DFT results

r2SCAN+rVV10 gives RhMo₂S₂Se₄ [P3m1] a ΔE_f of -0.5 eV per atom.

AM05 gives Y₆As₂SbBi₃ [C2/m] a N(E) within ~0.4 eV of E_F of 0.178 states/eV per atom.